Computed values

Crystal & Space group & Case & Method & Remark & Result \\
\hline
a-InGaZnO$_4$ at a low density of 5.24 g/cm³ & - & O atom (bonded to 2 In and 2 Zn; 3.97 Å from the defect) at an O vacancy (charge 0; the missing O was bonded to 1 Ga and 2 Zn; nearest metals Ga at 1.6 Å, Zn at 1.7 Å, Zn at 2.1 Å, Zn at 2.9 Å and Ga at 3.0 Å) & HSE06 on r2SCAN geometries & such values missed their lab check; a learned potential made the glass; includes a lasting rearrangement of the glass & quadrupole coupling C_Q of ¹⁷O -1.09 MHz \\
clean NiAl(110) surface & - & Ta atom (bonded to 5 Cl, and to Ni of the surface) of intact adsorbed TaCl5, θ = 1.08 nm⁻² & PBEsol ΔSCF on r2SCAN+rVV10 geometries & its lab check passed, but had no case like this; its calibration, in a metal, may not carry over; less sure for a transition metal in a compound & core-level Ta 4f7/2 binding energy (from the Fermi level, calibrated to one measured line) 24.28 eV \\
surface reaction cyclo[C(CH$_2$CH$_3$)CH$_2$CH$_2$CH$_2$CH]* → cyclo[C(CH$_2$CH$_3$)CH$_2$CH$_2$CHCH]* + H* over the Si-terminated (111) plane of NiSi$_2$ & - & - & RPBE//rev-vdW-DF2 & - & energy of the transition state relative to the gas-phase reactant 1.12 eV \\
β-Si$_3$N$_4$(0001) surface with 6.0 NH$_2$ and 6.0 NH groups per nm² & - & Cl atom (bonded to Hf) of intact adsorbed HfCl4, θ = 0.67 nm⁻² & r2SCAN+rVV10 & - & bond length Cl-Hf 2.35 Å; height above the adsorbate-free surface's top heavy atom 4.7 Å \\
gas-phase dissociative electron attachment e⁻ + GeHEt3 → GeHEt2⁻ + C2H5 & - & - & B2GP-PLYP-D3(BJ)//ωB97X-D3(BJ) & not checked against measurements & thermochemical threshold energy at 0 K 1.94 eV \\
Ti in place of one Si atom in the top plane of the Si/Ti-terminated C54-TiSi2(131) surface & - & shortest axis a, longest axis c & r2SCAN+rVV10 on rescaled rev-vdW-DF2 geometries & the same calculation in rev-vdW-DF2 missed its lab check on pure metals & substitution energy (Ti taken from solid Ti, Si returned to solid Si) 0.97 eV; segregation energy (from the like site 4.6 Å deep, negative if this site is favored) 0.14 eV \\
α-quartz SiO2 & P3221 & As on Si's site next to C on O's site, charge 0, spin 1/2, about C1 symmetry, nucleus: O with 1 Si at 1.61 Å and 1 As at 1.79 Å, 2.67 Å from the atom with the most spin & hybrid DFT (HSE06) & - & principal ¹⁷O hyperfine value (smallest in size) -9.49 MHz; principal ¹⁷O hyperfine value (middle in size) -10.3 MHz; principal ¹⁷O hyperfine value (largest in size) -19.3 MHz; core-polarization part of the isotropic ¹⁷O hyperfine coupling 1.99 MHz \\
clean RuAl(110) surface & - & Pt atom (bonded to 3 C, and to 2 Al and 2 Ru of the surface) of intact adsorbed Pt(MeCp)Me3, θ = 1.00 nm⁻² & PBEsol ΔSCF on r2SCAN+rVV10 geometries & not checked against measurements; partly dissociated, with a bond stretched by over 18%; at best metastable, as a reacted form is lower; less sure for a transition metal in a compound & core-level Pt 4f7/2 binding-energy shift (relative to Pt bonded to 8 C in gaseous Pt(MeCp)Me3, after adding the adsorbate-free surface's work function) -1.91 eV \\